Simulation summary

compound  symmetry  system  method  remark  result  measured
Pt3Ni5  C2/m, #12  Fe_Ni defect (next to 9 Ni and 3 Pt), 1 of 15 replaced  PET-OMat-S (machine-learned potential)  -  substitution energy -0.48 eV  -
YScAu2Ge2  P3m1, #156  (11-20)-oriented surface, 8.7 Å thick layer  GGA-PBEsol  -  theoretical band gap 0.00 eV  -
BaTiO3  C2221  Na substituting for Ba (site 2 of 2), 1 in 6  GGA-PBEsol  doubtful: the moment doesn't fit the electron count, so bands are partly filled on this k-mesh  net spin moment of the cell 0.872 μB; largest spin moment on one atom 0.139 μB  -
aluminium arsenide  -  neutral v_Al defect, 54-atom supercell, As-rich conditions  rVV10  doubtful: it includes the strain energy of another functional's geometry  defect formation energy 2.57 eV  -
Sn2NiF6  P-3, #147  (10-10)-oriented surface, 20.3 Å thick layer  HSE  -  net moment 0.22 μB/atom  -
NbWAl6  C2/m, #12  (010)-oriented surface, 9.7 Å thick layer  r²SCAN  -  density of states within about 0.2 eV of the Fermi level 0.281 states/eV per atom  -
Ir4Co  I4/m  (110) surface, 8.4 Å film  HSE  -  theoretical band gap 0.00 eV  -
KCuSe  P63/mmc, #194  (11-20)-oriented surface, 6.2 Å thick layer  HSE  -  surface energy 0.33 J/m2  -
Ta3Nb13  Amm2, #38  -  vdW-DF3-opt2  -  density of states within about 0.4 eV of the Fermi level 1.442 states/eV per atom  -
NiAs-type ScTe  P63/mmc  In substituting for Sc, 1 in 18  r²SCAN  -  density of states within about 0.4 eV of the Fermi level 0.722 states/eV per atom  -
TiRu2Ni2Al3  Amm2, #38  Co_Ru defect, Co doping level: 25%  HSE  doubtful: the k-mesh, or the interpolation on it, may be too coarse  density of states within about 0.4 eV of the Fermi level 0.306 states/eV per atom  -
Cd3SSe2  Cc, #9  -  r2SCAN+D3(BJ)-ATM+SOC  -  volume 27.3 Å³/atom  -
Ca5Mg4Al  P4/mmm  (101) surface, 7.6 Å film  r²SCAN  -  theoretical band gap 0.00 eV  -
wolframite-type iron(III) vanadate  P2/c, #13  neutral Va_Fe defect, periodic cell with 24 atoms  HSE  not the ground state  theoretical widest gap near the Fermi level 1.957 eV; theoretical gap between filled and empty levels 1.957 eV; net spin moment of the cell 12 μB; largest spin moment on one atom 4.107 μB  undoped FeVO4 (P-1): optical gap 2.1 eV
CdHg2Te3  Cc, #9  -  r2SCAN+D3(BJ)-ATM+SOC  doubtful: it includes the strain energy of another functional's geometry  energy of formation -0.31 eV/atom  -
ZrSn2PtSe8  C2  sheet, 1 layer  r2SCAN+rVV10  -  theoretical smallest direct gap 1.005 eV  -
HfZrVN3  Imm2, #44  (010)-oriented surface, 8.9 Å thick layer  PBEsol+DMFT  -  largest lasting moment of a d shell in the paramagnet 2.447 μB; largest instantaneous moment of a d shell 2.708 μB  -
PtAu4Ag  Cmc21, #36  (010)-oriented surface, 22.1 Å thick layer  optPBE-vdW  -  density of states within about 0.2 eV of the Fermi level 0.362 states/eV per atom  -
Ta2VO6  P42/mnm, #136  Ge_O defect (site 1 of 2), 1 of 24 replaced  r²SCAN  not the ground state  lattice constant c 9.220 Å; mean distance from the doped site to its 3 nearest neighbours 2.292 Å; change in volume per atom 2.252 %  -
MnCu4S5  I-4, #82  (100)-oriented surface, 4.0 Å thick layer  r²SCAN  doubtful  work function 5.65 eV  -
Mg2OS  Pmmn, #59  Po_S defect, 1 of 8 replaced  PBEsol+D3(BJ)  doubtful: it includes the strain energy of another functional's geometry  substitution energy 3.16 eV  -
Rh3Ga5  P-1, #2  Hg_Ga defect (site 2 of 5), 1 of 20 replaced  HSE  -  substitution energy 1.79 eV  -
Hf2MnRh  P4/mmm, #123  (110)-oriented surface, 8.9 Å thick layer  optB88-vdW  -  net moment 0.25 μB/atom  -
Ta6WMo  I4/mmm  (100) surface, 11.4 Å film  r²SCAN  -  work function 4.80 eV  -